DFT results

compound	symmetry	system	method	remark	result	lab value
MgAg4P2	P42/mnm	-	MACE-MPA-0 (machine-learned potential)	without LO-TO splitting	highest phonon wavenumber at q = 0 (without LO–TO splitting) 371 cm-1	-
Mg2Al6N	Fm-3m	-	PET-MAD-S 1.6 (machine-learned potential)	doubtful: the cell is unstable against strain in DFT	vL (polycrystal) 5.353 km s⁻¹; transverse elastic wave velocity in the polycrystal 1.633 km s⁻¹; θD^el 220.3 K	-
C11H12FIN4O3	P1	at 1 GPa	r2SCAN+rVV10	-	directionally averaged hole effective mass (harmonic mean) 2.063 m0	-
TaNbInC	P-3m1	-	DFT (r2SCAN)	-	near-Fermi-level density of states (DOS, window half-width ≈ 0.2 eV) 0.409 states/eV per atom; arithmetic mean of the Voigt and Reuss shear moduli 106.5 GPa; VRH-averaged elastic modulus E 265.7 GPa; elastic tensor component C11 309.2 GPa; elastic tensor component C12 82.56 GPa; elastic tensor component C13 126.3 GPa	-
As2S3	P-1	-	r2SCAN+D3(BJ)	-	calculated Eg 2.09 eV	As2S3 (amorphous): optical gap = 2.34 eV (optical absorption)
Ag2Cu5	R-3m	-	DFT (PBEsol)	-	lowest optical-branch frequency at the BZ center (negative for an imaginary mode) 41.05 cm-1	-
V2Mn2C3	C2/m	-	DFT (r2SCAN)	-	near-Fermi-level density of states (DOS, window half-width ≈ 0.2 eV) 0.368 states/eV per atom; spin polarization near EF -16.22 %; maximum spin magnetic moment on a single atom 2.990 Bohr magnetons	-
NbMn2Te6	C2/m	-	r2SCAN+rVV10	doubtful: it relaxed to a cell whose proportions differ from the given one's by over 8%	average volume per atom 27.1 A^3/atom	-
Sr2NiTeO6	I4/m	-	DFT (PBEsol)	not the ground state	net magnetic moment μ 0.20 Bohr magnetons per atom	-
MnFe3PtNi3	Imm2	-	PBEsol+DMFT	-	largest paramagnetic-state d-shell local moment at long times 3.147 Bohr magnetons; instantaneous d-shell moment (maximum over sites) 3.415 Bohr magnetons	-
Cs2MnF4	I4/mmm	-	PBEsol+SOC	-	net magnetic moment μ 0.71 Bohr magnetons per atom	-
Mn3Se4	Fd-3m	on the lattice of Ni3Se4	hybrid DFT (HSE06)	-	net magnetic moment μ 1.28 Bohr magnetons per atom	-